HSE06 on r²SCAN geometries gives a Zn atom (bonded to 4 O; 2.56 Å from the defect) at interstitial H (charge +1; as a hydroxyl; nearest metals Zn at 2.4 Å, In at 2.5 Å, Ga at 2.5 Å, Ga at 2.5 Å and Zn at 2.6 Å) in amorphous In-Ga-Zn-O (In:Ga:Zn = 2:1:2) (remark: such values missed their lab check; a learned potential made the glass) a quadrupole coupling C_Q of ⁶⁷Zn of -21.4 MHz. LAK on r²SCAN geometries predicts that a Zn atom (bonded to 3 O and 1 H; to 4 O without the defect; 2.13 Å from the defect) at an O vacancy holding one H (charge -1; as H on metal; the missing O was bonded to 1 In, 1 Ga and 1 Zn; nearest metals Zn at 1.8 Å, In at 1.8 Å, In at 2.8 Å, In at 2.9 Å and Ga at 3.1 Å) in amorphous In-Ga-Zn oxide (In:Ga:Zn = 4:2:3) (remark: such values missed their lab check; a learned potential made the glass; metals trap two of the electrons, and in HSE06 such forms are almost never as stable as charge +1) has a quadrupole coupling C_Q of ⁶⁷Zn of -46.6 MHz.